Simulation summary

Calculations on NH4B6PO10(OH)4·H2O (No. 2) with HSE06 yield a calculated VBM–CBM gap of 7.91 eV.

Calculations on Ni5YGe3 (No. 62) with r2SCAN yield a calculated VBM–CBM gap of 0.00 eV.

Calculations on Rb3PO3S (No. 161) with HSE06 yield a calculated VBM–CBM gap of 4.67 eV.

Calculations on Sn2RbCs2F7 (No. 12) with HSE06 yield a calculated VBM–CBM gap of 4.24 eV.